{"compound": "crystalline Zr3TiN4 on amorphous ZrO2 with 4.5 O/nm² between them", "method": "r2SCAN", "remark": "a learned potential made the glass", "workfunction of the detached gate metal [eV]": 5.425}
{"compound": "Pt in place of Mo at the interface of MoSi2(110) on Si(001)", "system": "1.12×10¹⁴ per cm²", "method": "HSE06", "remark": "another sort of site lies lower; an idealized interface; the same calculation in r2SCAN failed its lab check", "substitutional impurity energy in the first atomic plane of silicon, referenced to the principal interfacial site [eV]": -0.53, "dopant energy on the Mo lattice site in the second MoSi2 atomic layer from the interface, relative to the primary interface site [eV]": 0.00, "site energy when replacing molybdenum in the interior of MoSi2, with the main interface site taken as zero [eV]": 2.00}